Calculations on monoclinic KPb₂S₃Tl in P2₁/m, no. 11 with a learned potential, which relaxed it where DFT didn't yield an average atomic volume at the MLIP-relaxed geometry of 28.25 A^3/atom, a formation energy after relaxation with a machine-learned potential only of -0.633 eV atom⁻¹ and an energy above the hull after geometry optimization with a machine-learning force field alone of 6 meV per atom.
Calculations on hexagonal BrCs₆PdSb in P6̄, no. 174 with the learned potential PET-MAD, at its own relaxed structure and not DFT's yield an average atomic volume at the MLIP-relaxed geometry of 49.26 A^3/atom, a formation energy after relaxation with a machine-learned potential only of -0.648 eV atom⁻¹ and an energy above the hull after geometry optimization with a machine-learning force field alone of 53 meV per atom.